{"compound": "cubic GaP", "system": "antisite phosphorus on the gallium sublattice (PGa), charge -1, spin 1/2, about C3v symmetry, nucleus: P with 1 P at 2.29 Å and 3 Ga at 2.35 to 2.36 Å, 2.29 Å from the atom with the most spin, mean of 3 alike", "method": "DD-PBE0 on HSE06 geometries", "net spin within the atom's Voronoi cell [electrons]": 0.127}
{"compound": "amorphous InZnO_x (In/Zn = 1/5)", "system": "O atom (bonded to 4 Zn; 3.13 Å from the defect) at an O vacancy (charge 0; the missing O was bonded to 2 In and 2 Zn; nearest metals In at 1.2 Å, Zn at 2.0 Å, In at 2.5 Å, Zn at 2.7 Å and Zn at 3.6 Å)", "method": "DFT (r2SCAN)", "remark": "such values missed their lab check; a learned potential made the glass", "¹⁷O quadrupole coupling constant (C_Q) [MHz]": -1.97, "asymmetry parameter of the nuclear quadrupole interaction": 0.25}
{"compound": "hydroxylated monoclinic HfO2(-111), with 2.3 terminal OH and 2.3 bridging OH per nm²", "system": "band of the O-H stretch of OH bonded to Hf and Mo (one mode per cell) at the reacting site after the step O-MoF5* + H2O → O-MoF4(OH)* + HF (earlier: MoF6 binds at O-H and loses F as HF), 1.3 nm² cell", "method": "DFT (PBEsol)", "remark": "not checked against measurements; other bonds also changed, which the equation doesn't show; the product may have lower forms", "IIR per cell (E ⊥ surface) [km/mol]": 27}
{"compound": "amorphous indium gallium zinc oxide with an atomic ratio of In:Ga:Zn = 1:1:2", "system": "O atom (bonded to 3 In and 1 Zn; 2.78 Å from the defect) at an O vacancy (charge +2; the missing O was bonded to 2 In and 2 Zn; nearest metals Zn at 2.3 Å, In at 2.3 Å, In at 2.3 Å, Zn at 2.8 Å and Zn at 3.2 Å)", "method": "HSE06 on r²SCAN geometries", "remark": "such values missed their lab check; a learned potential made the glass", "¹⁷O quadrupole coupling constant (C_Q) [MHz]": 0.70}
{"compound": "V_O–N complex near the a-HfO2/a-InGa3Zn2O8 interface", "system": "1.4 Å from interface 1 on the amorphous InGa3Zn2O8 side", "method": "hybrid DFT (HSE06)", "remark": "one site in one model; the defect moves or rebonds away from this site", "net spin moment of the cell at charge +3 [μB]": 2, "shortest bond length of the N atom, to O, charge state +3 [Å]": 1.220, "IAO partial charge on N (charge state +3) [e]": -0.47, "largest Hirshfeld atomic magnetic moment, on N, in charge state +3 [μB]": 0.85}
{"compound": "LaCl3(10-10)", "system": "reaction La(acnac)2* + Cl* → La vacancy + LaCl(acnac)2(g) (acnac = 4-iminopent-2-en-2-olate) at a top La atom (originally bonded to 8 Cl), 1.96 nm² supercell", "method": "rev-vdW-DF2//r²SCAN+rVV10", "remark": "not checked against measurements", "desorption energy of the etching product [eV]": 4.31}
{"compound": "gaseous ScCl", "system": "name: scandium monochloride", "method": "binary-encounter-Bethe (BEB) theory on G0W0 levels//ωB97X-D3(BJ)", "remark": "not checked against measurements; a ground state's spin is unsure; spin-contaminated", "Maxwellian EII rate coefficient at kT_e = 2 eV [m³/s]": 1.3e-15, "Maxwellian EII rate coefficient at kT_e = 3 eV [m³/s]": 6.1e-15, "Maxwellian EII rate coefficient at kT_e = 5 eV [m³/s]": 2.4e-14, "Maxwellian EII rate coefficient at kT_e = 10 eV [m³/s]": 8.7e-14}
{"compound": "aqueous cleavage of the Ga-O bond of Ga(OH)2(H2O)-OSn(OH)3 (a cluster model of an oxide of In, Ga, Zn or Sn, such as IGZO or ITO) by H2O2 (keeping its O-O bond)", "system": "3 additional explicit water molecules, 1 M etchant, pathway in which the metal first binds the incoming group", "method": "ωB97M-V/SMD//B3LYP-D4", "remark": "this method missed its lab check; the metal has fewer neighbors than in many solids, so may react far more easily than its film; the metal may hold too few waters; ωB97M-V's barriers on metals are below measured ones; forms with a further bridge, which can be much lower, were left out", "largest free energy barrier at 25 °C measured from the reactants or any preceding minimum [kJ mol⁻¹]": 44.7, "log₁₀(k_TST/s⁻¹) per bond (25 °C, [etchant] = 1 M)": 5.0}